DFT results

According to rev-vdW-DF2, *AlH₂(CH₃) → *AlH(CH₃) + *H on NiAl(100) (Al-terminated) has a Al-H distance in the transition state (breaking bond) of 3.11 Å, a magnitude of the transition state's imaginary frequency (rigid slab) of 400 cm-1, a net Bader charge on the adsorbate in the transition state of -1.15 e and a zero-point correction to the forward barrier of -0.07 eV. At the rev-vdW-DF2 level, the reaction AlH(CH3)2Cl* + RuCl3* → Al(CH3)2Cl* + RuHCl3* on Al/Ru-terminated RuAl(110) (remark: an earlier saddle may be higher) shows a Al-H distance in the transition state (breaking bond) of 2.34 Å, a H-Ru distance in the transition state (forming bond) of 1.94 Å, a magnitude of the transition state's imaginary frequency (rigid slab) of 74 cm-1, a net Bader charge on the adsorbate in the transition state of -1.15 e and a zero-point correction to the forward barrier of -0.01 eV. At the rev-vdW-DF2 level, the reaction AlH2Cl* → AlHCl* + H* on Al/Cu-terminated θ-CuAl2(101) shows a Al-H distance in the transition state (breaking bond) of 2.33 Å, a magnitude of the transition state's imaginary frequency (rigid slab) of 77 cm-1, a net Bader charge on the adsorbate in the transition state of -0.46 e and a zero-point correction to the forward barrier of -0.05 eV.